At the optB88-vdW//rev-vdW-DF2 level, the deposition of Mo(s) from MoCl₅(g) and 5/6 (CH₃)₂NNH₂(g), releasing 5/3 HCN(g) and 5 HCl(g) (remark: this method missed its lab check, putting depositions too far uphill) shows an electronic energy of reaction of 3.37 eV, a reaction free energy at 200 °C with each gas at 1 bar of -0.47 eV, a reaction free energy at 300 °C with each gas at 1 bar of -1.14 eV and a reaction free energy at 400 °C with each gas at 1 bar of -1.81 eV.
At the r2SCAN+rVV10 level, one H2 molecule in bond-switch-generated a-SiO₂ of normal density (at one cell's lowest site, centred 2.99 Å from the nearest atom of the undisturbed glass, closest contact H to O 2.64 Å, at rest) (remark: the glass is a bond-switching model) shows an ω_harm of the guest (highest mode, fixed host) of 4350 1/cm, a 2nd highest harmonic vibrational wavenumber of the guest in the rigid glass of 240 1/cm, a 3rd highest harmonic frequency of the guest (host atoms fixed) of 230 1/cm, a 4th highest guest harmonic frequency in the frozen-host approximation of 210 1/cm, a 5th highest guest harmonic frequency in the frozen-host approximation of 170 1/cm and a 6th highest guest harmonic frequency in the frozen-host approximation of 130 1/cm.
At the PBEsol on r2SCAN geometries level, cobalt diffusing interstitially in ZrB₂ (zirconium diboride) [P6/mmm] (remark: not checked against measurements; may not be converged with the cell's size) shows a solution energy at the highest saddle point, relative to bulk Co of 7.56 eV.
At the DD-PBE0 on HSE06 geometries level, a sodium atom occupying an indium lattice site in c-indium oxide (charge -1, spin 1/2, on the In site with 6 O at a mean 2.18 Å, about C1 symmetry, nucleus: O with 4 In at 2.17 to 2.24 Å, 2.68 Å from the atom with the most spin) (remark: this charge is never the stable one) shows a ¹⁷O hyperfine coupling (Axx + Ayy + Azz)/3 of -5.44 MHz, an electron–nuclear dipolar coupling constant T for ¹⁷O (A∥ = A_iso + 2T) of -12.1 MHz, a ¹⁷O NQCC of -1.97 MHz and an atomic spin population (Voronoi partitioning) of 0.067 electrons.
At the r2SCAN+rVV10//rev-vdW-DF2 level, CH₂CHCCH/Ir(211) (remark: the same calculation in rev-vdW-DF2 missed its lab check on binding energies) shows a Gibbs adsorption energy within the harmonic approximation at 200 °C and 10 Pa of -3.29 eV, a Gibbs adsorption energy within the harmonic approximation at 300 °C and 10 Pa of -2.97 eV and a Gibbs adsorption energy within the harmonic approximation at 400 °C and 10 Pa of -2.66 eV.
According to B2GP-PLYP-D3(BJ)//ωB97X-D3(BJ), the gas-phase dissociative ionization e⁻ + SnMe(NH2)2 → SnMe(NH2)⁺ + NH2 + 2 e⁻ (remark: not checked against measurements) has a thermochemical reaction threshold ΔE(0 K) of 9.54 eV.
According to r2SCAN+rVV10, WCl₅ on a free-standing MoS₂ monolayer (coverage 0.72 per nm², intact) (remark: not checked against measurements) has an adsorption energy, negative when adsorption is favourable of -0.47 eV.
At the ωB97M-V/SMD//B3LYP-D4 level, the aqueous-phase reaction of HF₂⁻ with GeH(GeH₃)₂-GeH₃ (Ge cluster model) that breaks the Ge-Ge bond (3 further explicit waters, etchant at 1 mol/L, direct path with no adduct) (remark: this method missed its lab check) shows an electronic energy of the pre-reaction complex with respect to the separated reactants of -26.1 kJ mol⁻¹, an electronic energy of the transition state relative to the separated reactants (Ge-F forms, Ge-Ge breaks and H transfer) of 101.7 kJ/mol and a product complex (PC) electronic energy relative to infinitely separated reactants of -12.7 kJ mol⁻¹.
According to transition-state theory on rev-vdW-DF2//r2SCAN+rVV10, the reaction MoCp2H2 → MoH2(C5H5)* + C5H5* (MoCp2H2 = bis(cyclopentadienyl)dihydridomolybdenum) at a full inhibitor layer of acetylacetone (enol) (bound by Hacac → C5H7O2* + ½ H2; 3.4 per nm²) on pristine TiN(100) (1.78 nm² cell, gas at 10 Pa) (remark: not checked against measurements; a structure isn't fully relaxed; from a constrained structure, not a true saddle; with estimated vibrations) has an activation energy of the reaction from the adsorbed state, from the local Arrhenius slope at 250 °C of 5.31 eV, a log10 of the rate constant from the adsorbed state in s⁻¹ at 250 °C of -38.8 and a base-10 logarithm of the reactive sticking coefficient, 250 °C of -52.2.
According to ωB97M-V//ωB97X-D3(BJ), gaseous HfHCl3 (name: trichlorohydridohafnium) (remark: not checked against measurements) has a vertical ionisation energy (VIE) of 11.76 eV, a first adiabatic ionization energy of 10.73 eV, a vertical EA of 0.61 eV, an adiabatic electron affinity (EA_a) of 1.00 eV and a first VDE of the corresponding monoanion of 1.93 eV.
According to LAK, Pd₂Zn intermetallic [Pnma] (r2SCAN structure, axes b < a < c) has a ballistic conductance per unit area across the (001) plane of 0.442 ×10¹⁵ S/m², a ballistic conductance per unit area across the (100) plane of 0.464 ×10¹⁵ S/m², a ballistic conductance per unit area across the (010) plane of 0.298 ×10¹⁵ S/m², a ballistic conductance per unit area across the (110) plane of 0.403 ×10¹⁵ S/m², a ballistic conductance per unit area across the (101) plane of 0.479 ×10¹⁵ S/m² and a ballistic conductance per unit area across the (011) plane of 0.354 ×10¹⁵ S/m².
According to CCSD(T)//ωB97X-D3(BJ), the gas-phase dissociation HfF3(NMe2) → HfF2(NMe2) + F (remark: not checked against measurements) has an energy required to break the bond at T = 0 K of 6.89 eV.